DFT results

r2SCAN+DMFT at 600 K with no U on the anions predicts that Ti2VO6 (Pmn2_1) (double counting: following, bands: r2scan, kelvin: 600, wavelength: 633) has a reflectance at 633 nm by DMFT of 22 %, an absorption coefficient at 633 nm by DMFT of 3.2 per μm, a photon energy at which an insulator's absorption reaches 5 per μm by DMFT of 2.7 eV and a solar absorptance of an insulator's 200 nm film by DMFT of 47 %.
r²SCAN predicts that La2Nb12W3O37 (C2/m) has a density of 5.71 g/cm³, an energy above competing phases of 70 meV/atom, a cohesive energy of 6.77 eV/atom and a states at Fermi level of 0.25 per eV per atom.
r²SCAN gives TaNb2Mo3 (P-3m1) a formation energy of -0.15 eV per atom.
r²SCAN predicts that Ba2SrC6F5 (P-6m2) has an energy above competing phases of 37 meV/atom and a states at Fermi level of 0.12 per eV per atom.
r²SCAN gives orthorhombic silver rhodanide (Pnnm) a bulk modulus of 19 GPa.
HSE06 with spin-orbit coupling where it matters, over all directions gives NaSbSe2 (P3112) (carriers: both) a mean electron effective mass of 0.36 electron masses.
r²SCAN predicts that La3RuN4S (Pnma) has a density of 6.47 g/cm³, an energy above competing phases of 124 meV/atom and a cohesive energy of 5.72 eV/atom.
r2SCAN+rVV10 gives the (010) surface of PF3·2HF (P1) a surface energy of 0.10 J/m².
r²SCAN predicts that CaMg4O5 (R-3m) has a formation energy of -2.98 eV per atom.
r²SCAN predicts that ZrPd2Pt (P4/mmm) has a volume of 16.1 Å³ per atom.
r2SCAN+rVV10 predicts that Rb3Li4Mg4H5F10 (Amm2) has a shear modulus of 46 GPa and a Young's modulus of 109 GPa.
r²SCAN gives La2YGa3O9 (P3c1) an electronic permittivity of 4.51, a lowest optical vibration at Γ of -14 cm⁻¹ and a highest vibration at Γ, with the longitudinal shift of 721 cm⁻¹.